DFT results

r²SCAN predicts that π-thulium borate has a density ρ of 7.26 g/cc and an energy relative to competing phases of -56 meV/atom. r²SCAN+rVV10 predicts that AuS (gold monosulfide) [C2/m] has a density ρ of 8.82 g/cc, an energy relative to competing phases of -64 meV/atom and an energy of cohesion of 3.53 eV per atom. r²SCAN predicts that the Ru-Os-Ir compound Ru2Os2Ir3 [P-3m1] has a density ρ of 19.71 g/cc, an energy relative to competing phases of 13 meV/atom, an energy of cohesion of 7.19 eV per atom and a DOS at EF of 0.75 per eV per atom. r²SCAN gives the yttrium molybdenum carbide YMoC [C2/m] a density ρ of 6.74 g/cc, an energy of cohesion of 5.99 eV per atom and a DOS at EF of 0.559 per eV per atom. PBE predicts that the sodium barium hydride NaBaH3 [R-3c] has a density ρ of 3.37 g/cc, an energy relative to competing phases of 28 meV/atom and an energy of cohesion of 2.31 eV per atom. r²SCAN+rVV10 gives KZnSb [P63/mmc] a density ρ of 4.12 g/cc, an energy relative to competing phases of -99 meV/atom and an energy of cohesion of 2.30 eV per atom. As measured, TaRu (L1_0, P4/mmm) has a density of 14.83 g/cm³. PBE gives B2 TaRu [Pm-3m] a density ρ of 14.65 g/cc, an energy relative to competing phases of 35 meV/atom, an energy of cohesion of 7.72 eV per atom and a DOS at EF of 1.74 per eV per atom. r²SCAN predicts that the Hf-Ir-Sn compound HfIrSn [P-62m] has a density ρ of 14.28 g/cc, an energy relative to competing phases of 43 meV/atom, an energy of cohesion of 6.33 eV per atom and a DOS at EF of 0.17 per eV per atom. r²SCAN gives the Y-Pt compound YPt3 [R-3m] a density ρ of 16.17 g/cc, an energy relative to competing phases of 21 meV/atom, an energy of cohesion of 6.33 eV per atom and a DOS at EF of 0.86 per eV per atom. When Be4TeO7 (F-43m) is measured, the density is 4.2 g/cm³ (cubic, powder, measured density). r²SCAN gives Be4TeO7 [F-43m] a density ρ of 4.20 g/cc, an energy relative to competing phases of -62 meV/atom and an energy of cohesion of 5.47 eV per atom. r²SCAN gives KB2F7 [R-3] a density ρ of 2.42 g/cc, an energy relative to competing phases of 37 meV/atom and an energy of cohesion of 5.05 eV per atom. r²SCAN gives the barium copper oxide BaCu2O2 [I41/amd] a density ρ of 5.98 g/cc, an energy relative to competing phases of -4 meV/atom and an energy of cohesion of 4.60 eV per atom. r²SCAN predicts that Ca2NCl (calcium nitride chloride) [R-3m] has a density ρ of 2.84 g/cc, an energy relative to competing phases of -135 meV/atom and an energy of cohesion of 4.39 eV per atom. r²SCAN+rVV10 predicts that HfAsSe [P4/nmm] has a density ρ of 9.54 g/cc, an energy relative to competing phases of 138 meV/atom, an energy of cohesion of 5.22 eV per atom and a DOS at EF of 0.29 per eV per atom. vdW-DF3-opt2 gives the calcium zinc bromide Ca2ZnBr6 [P-31m] a density ρ of 3.89 g/cc. r²SCAN predicts that the magnesium cobalt silicide MgCoSi [P4/nmm] has a density ρ of 4.26 g/cc, an energy relative to competing phases of 1 meV/atom, an energy of cohesion of 4.02 eV per atom and a DOS at EF of 0.39 per eV per atom.